Computed values

ScTi3Pd12 (space group P4/mmm); r2SCAN; N(E_F): 0.11 per eV per atom
Nb4ZnGa (space group P4/mcc); r2SCAN; N(E_F): 0.66 per eV per atom
BaRhSn (space group P2_1/c); r2SCAN; Ba 5d contribution to N(E_F) in states per eV per Ba atom: 0.31; Rh 4d contribution to N(E_F) in states per eV per Rh atom: 0.49; Sn 5s contribution to N(E_F) in states per eV per Sn atom: 0.033; Sn 5p contribution to N(E_F) in states per eV per Sn atom: 0.59
Ti5VIr6 (space group Immm); r2SCAN; worst-axis resistivity scaling figure of merit ρ_0 × λ: 36.3 ×10⁻¹⁶ Ω m²
K2SbCl5 (space group P21/c); r2SCAN+rVV10 shifted to the HSE06 gap; zero-frequency electronic refractive index: 1.86; optical dielectric constant: 3.46; RI at 589 nm: 1.92; optical anisotropy Δn in the long-wavelength limit: 0.079; birefringence at a wavelength of 589 nm: 0.091; Abbe's number: 22
CaSnGeO5 (space group C2/c); r2SCAN; splitting of the top two valence bands: 0.15 eV
CsSrBr2Cl (space group P4/mmm); r2SCAN+rVV10 shifted to the HSE06 gap; zero-frequency electronic refractive index: 1.65; optical dielectric constant: 2.74; RI at 589 nm: 1.68; optical anisotropy Δn in the long-wavelength limit: 0.012; birefringence at a wavelength of 589 nm: 0.013; Abbe's number: 38
Ta5VFe4 (space group P4/mmm); r2SCAN; N(E_F): 0.70 per eV per atom